{"compound": "Ir6GeSi2", "space_group": "P-6, no. 174", "method": "DFT (r2SCAN)", "density of electronic states g(E) within roughly 0.2 eV on either side of the Fermi level [states/eV per atom]": 0.931}
{"compound": "Co2MoVP4", "space_group": "P-6m2, no. 187", "method": "DFT (LDA)", "calculated electronic band gap [eV]": 0.00}
{"compound": "TaGe", "space_group": "F-43m, no. 216", "method": "DFT (r2SCAN)", "remark": "without LO-TO splitting", "highest-frequency Γ mode without LO–TO splitting [cm^-1]": 243}
{"compound": "Ge2CO6", "space_group": "C2", "method": "HSEsol", "calculated lowest direct band-gap energy E_dir [eV]": 5.728}
{"compound": "MgCd2ZnS4", "space_group": "R3m", "method": "DFT-PBEsol", "elastic tensor component C13 [GPa]": 44.08, "elastic tensor component C33 [GPa]": 107.7, "elastic tensor component C44 [GPa]": 16.73, "polycrystalline Poisson's ratio ν (Hill average)": 0.357, "vL (polycrystal) [km/s]": 4.718, "isotropic aggregate VS [km/s]": 2.222}
{"compound": "LuScO2Br2", "space_group": "P4mm", "system": "-3.6% biaxial strain in the (001) plane", "method": "PBE+D3(BJ)", "unit-cell edge length a [Å]": 3.537, "cell parameter along the c axis [Å]": 8.526, "mass per unit volume [g/cm³]": 6.411, "average distance from each atom to its closest neighbor [Å]": 2.388, "shortest center-to-vertex distance in the Sc coordination polyhedron [Å]": 2.062, "longest Sc–X distance (X = first-shell neighbor) [Å]": 2.062}
{"compound": "SnGeSi", "space_group": "Cm, no. 8", "system": "biaxial ε∥ = +2.4%, (100) plane", "method": "DFT-PBE", "atomic volume [Å^3/atom]": 27.2}
{"compound": "RuS2", "space_group": "P-3m1, no. 164", "method": "DFT-PBE", "remark": "doubtful: it includes the strain energy of another functional's geometry", "relative energy (pyrite phase = 0) [meV per atom]": 389.8}
{"compound": "NbVO5", "space_group": "Cm, no. 8", "system": "biaxial ε∥ = -2.4%, (001) plane", "method": "DFT-PBE", "electron band mass [m₀]": 1.67}
{"compound": "CaTl2Sn", "space_group": "P4/mmm, no. 123", "method": "PET-OMAD-S (machine-learned potential)", "formation energy [eV/atom]": -0.34}
{"compound": "TaCrN2", "space_group": "P-6m2, no. 187", "system": "at p = 6 GPa", "method": "DFT-PBEsol", "calculated electronic band gap [eV]": 0.00}
{"compound": "Ag2PdO2", "space_group": "Immm, no. 71", "system": "at p = 8 GPa", "method": "WC", "calculated electronic band gap [eV]": 0.00}
{"compound": "ordered Ba0.5Sr0.5ZrO3", "space_group": "P4/mmm, no. 123", "system": "uniaxial strain ∥ [001]: +2.4%", "method": "DFT (r2SCAN)", "ΔE vs. the undeformed cell [meV per atom]": 6.963, "uniaxial normal stress (compression negative) [GPa]": 6.372}
{"compound": "TaW2", "space_group": "Fmmm, no. 69", "system": "biaxial ε∥ = +0.75%, (001) plane", "method": "SevenNet-0 (machine-learned potential)", "atomic volume [Å^3/atom]": 16.9}
{"compound": "α-AlF3", "space_group": "R-3c", "system": "+1.5% shear strain between [1-100] and [11-20]", "method": "DFT-PBEsol", "average distance from each atom to its closest neighbor [Å]": 1.806, "shortest center-to-vertex distance in the Al coordination polyhedron [Å]": 1.802, "longest Al–X distance (X = first-shell neighbor) [Å]": 1.814}
{"compound": "GeSnI4", "system": "sheet, +0.75% biaxial strain in its plane", "method": "PBE+D3(BJ)", "ionization potential (IP) [eV]": 5.87}